Formula, Space group, System, Theory, Remark, Result, measured
triclinic C30H20, P-1, at 1 GPa, HSE06+D3, doubtful, harmonic mean of the directional hole effective masses 6.667 m0, -
hexagonal InTi2N, P6_3/mmc, +3% biaxial strain in the (0001) plane, MS-PBEl, -, "N(E) within ~0.2 eV of EF 0.594 states/eV per atom; strain energy 17.14 meV atom⁻¹; average in-plane normal stress (+ tensile, − compressive) 6.204 GPa", -
monoclinic Nb2HfSi3Ge3, C2, -, AM05, doubtful: it includes the strain energy of another functional's geometry, formation energy per atom -0.57 eV/atom, -
Ta3CrAl2C2, P3m1, -, SevenNet-l3i5 (machine-learned potential), -, modulus of rigidity (Hill average) 71.44 GPa; Young's modulus (Voigt–Reuss–Hill average) 189.6 GPa; second-order elastic constant C11 269.8 GPa; second-order elastic constant C12 144.3 GPa; second-order elastic constant C13 129.4 GPa; second-order elastic constant C33 302.1 GPa, -
LiSbSe2, R-3m, -, vdW-DF3-opt1, -, harmonic mean of the directional hole effective masses 0.704 m0, -
tetragonal ZnCaSb2, I4/mmm, -, PBEsol, -, modulus of rigidity (Hill average) 25.81 GPa; Young's modulus (Voigt–Reuss–Hill average) 65.08 GPa; second-order elastic constant C11 101.8 GPa; second-order elastic constant C12 43.16 GPa; second-order elastic constant C13 23.90 GPa; second-order elastic constant C33 52.49 GPa, -
Os3O6Br5Cl, Fmm2, -1% uniaxial strain along [100], LDA, -, calculated band gap 0.00 eV, -
TaVSi, P4/nmm, -, MS-B86bl, -, atomic volume 14.5 Å³/atom, -
tetragonal CoNbNO, P4/nmm, -, BEEF-vdW, -, N(E) within ~0.2 eV of EF 0.453 states/eV per atom, -
CuPt-ordered In2AsSb, R3m, -, SCAN, -, N(E) within ~0.4 eV of EF 0.058 states/eV per atom, -
Al2InGa5As7Sb, Pm, -, HSE06, -, calculated band gap 0.42 eV, -
tetragonal Al2BiLuO6, P4/mmm, -, OFR2, -, atomic volume 10.2 Å³/atom, -
orthorhombic HfCaSe3, Amm2, -, PBEsol, -, atomic volume 27.8 Å³/atom, -
Mg2Zr2PdAuIn2, P-4m2, -, r2SCAN+rVV10, -, calculated band gap 0.00 eV, -
triclinic Ir2Cu2Ag2Ni, P1, P1 order with 68% unlike pairs, HSE06, doubtful: it includes the strain energy of another functional's geometry, formation energy per atom 0.37 eV/atom, -
tetragonal Ga3PtLa, I4mm, -, r²SCAN, -, formation energy per atom -0.93 eV/atom, -
hexagonal Co2SrBaO6, P-6m2, -, AM05, doubtful: it includes the strain energy of another functional's geometry, relative energy E_rel (reference: P4/mmm structure) -156.9 meV atom⁻¹, -
triclinic C6H6N4O2, P-1, at 2 GPa, HSE06+D3, -, calculated band gap 3.84 eV, -
tetragonal AuFe4Ti5, P4/mmm, -, HSEsol, -, N(E) within ~0.2 eV of EF 0.342 states/eV per atom, -
hexagonal WNiAs2, P6_3/mmc, -, PBEsol, -, second-order elastic constant C33 309.1 GPa; second-order elastic constant C44 136.6 GPa; Poisson's ratio (Hill) 0.283; longitudinal wave velocity of the polycrystalline aggregate 5.293 km/s; aggregate shear-wave velocity VS 2.912 km/s; θD from the mean sound velocity 392.3 K, -
AgGaSe2, P-4m2, -, r²SCAN, -, lattice parameter a 3.953 Å; c lattice constant 6.351 Å; mass density 5.614 g cm⁻³; average distance from each atom to its closest neighbor 2.488 Å, "AgGaSe2 (chalcopyrite, I-42d): density 5.84 g/cm³ (X-ray)"
rhombohedral ordered GeS0.5Te0.5, R3m, -1.5% biaxial strain in the (0001) plane, MACE-MPA-0 (machine-learned potential), doubtful: it relaxed to a cell whose proportions differ from the given one's by over 8%; without LO-TO splitting, ω_max(Γ) 223 cm^-1, -
rhombohedral AlCu2Eu, R-3m, -, HSE06, -, calculated band gap 0.00 eV, -
cubic Laves phase Al2U, -, +3% uniaxial strain along [001], r²SCAN, -, N(E) within ~0.2 eV of EF 1.432 states/eV per atom; degree of spin polarisation around EF 63.09 %; max. atomic spin moment ms 2.565 μB; strain energy 8.583 meV atom⁻¹; applied uniaxial stress (σ > 0 for tension) 4.839 GPa, -